DFT results

* WZnAl2 (I-4m2): DFT (LDA) (remark: doubtful: it includes the strain energy of another functional's geometry) formation energy -0.11 eV per atom
* La₄Po₃Te (Pm3̄m): LAK density of states within about 0.4 eV of the Fermi level 0.668 states/eV per atom
* Ni2Sn3 (R-3c), (0001) surface, 10.9 Å film: HSEsol work function 4.07 eV
* Cd₃S₂Se (Fdd2), (010) face, 12.5 Å thick layer: DFT (r2SCAN) electron affinity 4.37 eV
* TaPd (P4/nmm), (110) face, 11.6 Å thick layer: DFT (r2SCAN) work function 4.58 eV
* Ta₃WCu₄Al₄ (Cm), neutral tantalum vacancy (V_Ta) (next to 5 Al, 7 Cu, 3 Ta and 1 W), 36-atom host supercell, chemical potentials taken from the elemental phases: r2SCAN+SOC (remark: doubtful: it includes the strain energy of another functional's geometry) formation energy 3.75 eV
* RuCu3Zn4 (P4/mmm): DFT-PBEsol density of states within about 0.4 eV of the Fermi level 0.375 states/eV per atom
* wurtzite-derived ZnSiN₂, rhodium-for-zinc substitution (Rh_Zn), 1 in every 8 substituted: DFT (r2SCAN) substitution energy 3.51 eV